Calculated properties

α-Al2O3 (R-3c), As on O's site, charge 0, spin 1/2, about C2 symmetry, nucleus: O with 4 Al at 1.88 to 1.98 Å, 2.77 Å from the atom with the most spin, mean of 2 alike
functional: PBEsol on HSE06 geometries
isotropic hyperfine parameter a for ¹⁷O: -48.2 MHz
¹⁷O axial hyperfine parameter b with A∥ = a + 2b: -9.55 MHz
¹⁷O nuclear quadrupole coupling e²Qq/h: 1.88 MHz
integrated spin magnetization in the atom's Voronoi volume: 0.073 electrons